With DFT (PBEsol), we obtain for Cu₂CdSnO₄ (P312, No. 149) a cell volume per atom of 14 A^3/atom.
With DFT (PBE), we obtain for CoNiGeSi (Pmc21) (+3% uniaxial strain along [100], other dimensions held) a density of states within about 0.2 eV of the Fermi energy of 0.343 states/eV per atom, a strain energy per atom of 5.306 meV per atom and a uniaxial stress (tension positive) of 4.611 GPa.
Calculations on V2GeSn (R3m) with SevenNet-0 (machine-learned potential) yield a lowest zone-center optical phonon frequency (negative if imaginary) of 66.37 cm-1.
Calculations on Pb2BiTaO6 (P4/mmm) with DFT (PBE) yield a heat of formation of -1.5 eV/atom.
With RPBE, we obtain for Co₃PdB₂ (Fmm2, No. 42) (FM state) a magnetization M of 0.5 μB per atom.
Calculations on MgZn2O3 (P3m1) (P3m1 order with 17% unlike pairs) with rigid-ion Morse (force field) yield a total energy with respect to the P3m1 configuration with 33% unlike-atom pairs of 0.159 meV per atom.
Calculations on ZnGeO₂ (P4/nmm, No. 129) with rev-vdW-DF2 (remark: doubtful) yield a directional harmonic mean hole mass ⟨1/m_h*⟩⁻¹ of 0.930 m_e.
With revTPSS, we obtain for Ba₂RuSnO₆ (P4/mmm, No. 123) (uniaxial [100] strain of +2%, laterally clamped) a density of states within about 0.2 eV of the Fermi energy of 0.269 states/eV per atom, a spin polarization near the Fermi level of -74.44 % and a largest local magnetic moment (spin contribution) of 1.503 μB.